Simulation summary

Crystal & Space group & Case & Method & Remark & Result \\
\hline
cubic gallium phosphide (GaP) & F-43m & magnesium replacing gallium at the phosphorus core of the Lomer edge dislocation, Burgers vector 1/2⟨110⟩, line along ⟨110⟩, glide plane (001), core structure: 5/7 ring, one defect per 15.4 Å of line & dielectric-dependent r2SCAN hybrid on r2SCAN geometries & the same calculation in r2SCAN missed its lab check in Si; includes the potential of a charged line, which depends on the cell; the crystal between the cell's cores is strongly sheared & defect–dislocation interaction energy at defect charge q = -1, with attraction counted as positive 1.41 eV \\
hexagonal gallium nitride (GaN) & P6$_3$mc & Ca substituting for Ga at an a-type threading edge dislocation (TED), Burgers vector 1/3⟨11-20⟩, line along [0001], glide plane (1-100), core structure: 8 ring, one defect per 10.4 Å of line & r²SCAN & this method missed its lab check in Si; the clean core has a lower form, which was corrected for; the core shifts or is rebuilt, so it depends on the defects' spacing & E$_b$ to the dislocation (E$_b$ > 0 attractive), E$_F$ − E$_{VBM}$ = 0.5 eV 3.21 eV; E$_b$ to the dislocation (E$_b$ > 0 attractive), E$_F$ − E$_{VBM}$ = 2.03 eV 3.01 eV \\
cubic silicon (Si) & Fd-3m & Li interstitial at the 30° Shockley partial dislocation, Burgers vector 1/6⟨112⟩, line along ⟨110⟩, glide plane (111), core structure: glide set, with its core atoms paired along the line, one defect per 15.4 Å of line & r²SCAN & this method missed its lab check & E$_b$ to the dislocation (E$_b$ > 0 attractive), E$_F$ − E$_{VBM}$ = 0.14 eV 0.48 eV; E$_b$ to the dislocation (E$_b$ > 0 attractive), E$_F$ − E$_{VBM}$ = 0.73 eV 0.48 eV \\
cubic indium phosphide (InP) & F-43m & V_P defect at the 30° Shockley partial with P core, Burgers vector 1/6⟨112⟩, line along ⟨110⟩, glide plane (111), core structure: glide set, with its core atoms paired along the line, one defect per 16.7 Å of line & r²SCAN & this method missed its lab check in Si; includes the potential of a charged line, which depends on the cell & defect–dislocation binding energy at midgap E$_F$, q = -1 at the core and q = +1 in the bulk, positive for attraction 1.19 eV; defect–dislocation interaction energy at defect charge q = +1, with attraction counted as positive 0.74 eV; defect–dislocation interaction energy at defect charge q = -1, with attraction counted as positive 1.68 eV \\
GaAs & F-43m & B on Ga's site at the As core of the perfect 60° dislocation, Burgers vector 1/2⟨110⟩, line along ⟨110⟩, glide plane (111), core structure: glide set, with a 5/7 ring and a single period, one defect per 16.0 Å of line & r²SCAN & this method missed its lab check in Si & defect–dislocation interaction energy at defect charge q = 0, with attraction counted as positive 0.62 eV \\
cubic zinc sulfide (ZnS) & F-43m & substitutional Li on the Zn site at a perfect screw dislocation, Burgers vector 1/2⟨110⟩, line along ⟨110⟩, core structure: shuffle set, in the middle of a six-membered ring, one defect per 15.2 Å of line & r²SCAN & this method missed its lab check in Si & defect–dislocation interaction energy at defect charge q = -1, with attraction counted as positive 0.47 eV \\
Ag & Fm-3m & interstitial C at the 1/2⟨110⟩ edge dislocation, Burgers vector 1/2⟨110⟩, line along ⟨112⟩, glide plane (111), one defect per 9.9 Å of line & RPBE on PBEsol geometries & the same calculation in r2SCAN missed its lab check & defect–dislocation interaction energy, with attraction counted as positive 0.20 eV \\
hexagonal silicon carbide (SiC) & P6$_3$mc & sulfur on the carbon sublattice at the C core of a vacancy-type Frank partial, 4H, 1/4[0001] Burgers vector, ⟨11-20⟩ line, (0001) fault, lowest core configuration found, one defect per 12.3 Å of dislocation line & r²SCAN & this method missed its lab check in Si & defect–dislocation binding energy at midgap E$_F$, q = +1 at the core and q = +2 in the bulk, positive for attraction 1.84 eV; defect–dislocation interaction energy at defect charge q = +2, with attraction counted as positive 1.37 eV; defect–dislocation interaction energy at defect charge q = +1, with attraction counted as positive 2.64 eV; defect–dislocation interaction energy at defect charge q = 0, with attraction counted as positive 3.37 eV \\
Mo & Im-3m & Cr on Mo's site at the ⟨100⟩ edge dislocation, Burgers vector ⟨100⟩, line along ⟨011⟩, glide plane (011), one defect per 8.9 Å of line & GGA-PBEsol & the same calculation in r2SCAN missed its lab check in other metals & defect–dislocation interaction energy, with attraction counted as positive 1.11 eV \\
cubic germanium (Ge) & Fd-3m & Si dopant at an Ge lattice site, 1/2⟨110⟩{001} Lomer edge dislocation,, Burgers vector 1/2⟨110⟩, line along ⟨110⟩, glide plane (001), core structure: 5/7 ring, one defect per 16.1 Å of line & r²SCAN & this method missed its lab check in Si; the clean dislocation would itself be charged; the crystal between the cell's cores is strongly sheared & defect–dislocation interaction energy at defect charge q = 0, with attraction counted as positive 0.15 eV \\
GaSb & F-43m & Te on Sb's site at the Ga core of the 30° Shockley partial, Burgers vector 1/6⟨112⟩, line along ⟨110⟩, glide plane (111), core structure: glide set, with its core atoms paired along the line, one defect per 17.3 Å of line & HSE06 on r2SCAN geometries & the same calculation in r2SCAN missed its lab check in Si; includes the potential of a charged line, which depends on the cell; an electronic state is unsure & defect–dislocation interaction energy at defect charge q = +1, with attraction counted as positive 0.30 eV \\
cubic zinc selenide (ZnSe) & F-43m & Se vacancy at the undissociated screw dislocation, b = 1/2⟨110⟩, u = ⟨110⟩, minimum-energy core found, linear defect density of one per 16.0 Å & r²SCAN & this method missed its lab check in Si; the core shifts or is rebuilt, so it depends on the defects' spacing & E$_b$ to the dislocation (E$_b$ > 0 attractive), E$_F$ − E$_{VBM}$ = 0.12 eV 1.30 eV; E$_b$ to the dislocation (E$_b$ > 0 attractive), E$_F$ − E$_{VBM}$ = 1.77 eV 1.48 eV \\
cubic aluminum (Al) & Fm-3m & Ni solute substituting for Al at the 60° dislocation with Burgers vector 1/2⟨110⟩, b = 1/2⟨110⟩, line direction ⟨110⟩, slip plane (111), defect spacing of 8.5 Å along the line & r2SCAN on PBEsol geometries & this method missed its lab check & defect–dislocation interaction energy, with attraction counted as positive 0.34 eV \\
cubic boron arsenide (BAs) & F-43m & Cd_B substitutional defect at a 30° Shockley partial with B core, Burgers vector 1/6⟨112⟩, line along ⟨110⟩, glide plane (111), core structure: glide set, with its core atoms paired along the line, one defect per 13.5 Å of line & r²SCAN & this method missed its lab check in Si; includes the potential of a charged line, which depends on the cell & E$_b$ to the dislocation (E$_b$ > 0 attractive), E$_F$ − E$_{VBM}$ = 0.11 eV 1.44 eV; E$_b$ to the dislocation (E$_b$ > 0 attractive), E$_F$ − E$_{VBM}$ = 0.7 eV 1.03 eV \\
cubic aluminum antimonide (AlSb) & F-43m & V_Sb defect at the 30° Shockley partial with Sb core, Burgers vector 1/6⟨112⟩, line along ⟨110⟩, glide plane (111), core structure: glide set, with its core atoms paired along the line, one defect per 17.5 Å of line & HSE06 on r2SCAN geometries & the same calculation in r2SCAN missed its lab check in Si; includes the potential of a charged line, which depends on the cell & defect–dislocation interaction energy at defect charge q = -1, with attraction counted as positive 1.78 eV; defect–dislocation interaction energy at defect charge q = +1, with attraction counted as positive 1.16 eV \\
cubic zinc telluride (ZnTe) & F-43m & sodium on the zinc sublattice at the Te-core 30° Shockley partial dislocation, b = (1/6)⟨112⟩, line along ⟨110⟩, gliding on (111), most stable core structure found, 17.3 Å of dislocation line per defect & r²SCAN & this method missed its lab check in Si; the core shifts or is rebuilt, so it depends on the defects' spacing; includes the potential of a charged line, which depends on the cell & E$_b$ to the dislocation (E$_b$ > 0 attractive), E$_F$ − E$_{VBM}$ = 0.44 eV 1.05 eV; E$_b$ to the dislocation (E$_b$ > 0 attractive), E$_F$ − E$_{VBM}$ = 1.64 eV 0.27 eV \\
AlAs & F-43m & In on Al's site at the Al core of the 30° Shockley partial, Burgers vector 1/6⟨112⟩, line along ⟨110⟩, glide plane (111), core structure: glide set, with its core atoms paired along the line, one defect per 16.1 Å of line & HSE06 on r2SCAN geometries & the same calculation in r2SCAN missed its lab check in Si & defect–dislocation interaction energy at defect charge q = 0, with attraction counted as positive 0.18 eV \\
hexagonal aluminum nitride (AlN) & P6$_3$mc & Al-site Ni at a c-type TSD, b = [0001], u = [0001], lowest-energy core of those found, linear defect density 1/(10.0 Å) & HSE06 on r2SCAN geometries & the same calculation in r2SCAN missed its lab check in Si & E$_b$ to the dislocation (E$_b$ > 0 attractive), E$_F$ − E$_{VBM}$ = 1.8 eV 2.86 eV; E$_b$ to the dislocation (E$_b$ > 0 attractive), E$_F$ − E$_{VBM}$ = 3.94 eV 2.21 eV \\
cubic tantalum (Ta) & Im-3m & substitutional Ar on the Ta site at the 1/2⟨111⟩ screw dislocation, 1/2⟨111⟩ dislocation, line along ⟨111⟩, one defect every 8.5 Å along the dislocation & GGA-PBEsol & the same calculation in r2SCAN missed its lab check & defect–dislocation interaction energy, with attraction counted as positive 0.57 eV \\
cubic niobium (Nb) & Im-3m & substitutional Re on the Nb site at the 1/2⟨111⟩ screw dislocation, 1/2⟨111⟩ dislocation, line along ⟨111⟩, one defect every 8.5 Å along the dislocation & RPBE on PBEsol geometries & the same calculation in r2SCAN missed its lab check in other metals; only the best place tried, as it's hardly bound or is repelled & defect–dislocation interaction energy, with attraction counted as positive -0.03 eV \\
cubic cadmium telluride (CdTe) & F-43m & aluminum on the cadmium sublattice at the Te-core 30° Shockley partial dislocation, b = (1/6)⟨112⟩, line along ⟨110⟩, gliding on (111), most stable core structure found, 18.5 Å of dislocation line per defect & r²SCAN & this method missed its lab check in Si; includes the potential of a charged line, which depends on the cell & defect–dislocation interaction energy at defect charge q = +1, with attraction counted as positive 0.51 eV \\
C & Fd-3m & O on C's site at the perfect 60° dislocation, Burgers vector 1/2⟨110⟩, line along ⟨110⟩, glide plane (111), core structure: glide set, with a 5/7 ring and its core atoms paired along the line, one defect per 10.1 Å of line & HSE06 on r2SCAN geometries & the same calculation in r2SCAN missed its lab check in Si & defect–dislocation interaction energy at defect charge q = 0, with attraction counted as positive 4.63 eV; defect–dislocation interaction energy at defect charge q = +1, with attraction counted as positive 3.97 eV; defect–dislocation interaction energy at defect charge q = -1, with attraction counted as positive 5.33 eV \\
hexagonal zinc oxide (ZnO) & P6$_3$mc & Na substituting for Zn at an a-type threading edge dislocation (TED), Burgers vector 1/3⟨11-20⟩, line along [0001], glide plane (1-100), core structure: 8 ring, one defect per 10.4 Å of line & HSE06 on r2SCAN geometries & the same calculation in r2SCAN missed its lab check in Si & defect–dislocation interaction energy at defect charge q = -1, with attraction counted as positive 0.93 eV \\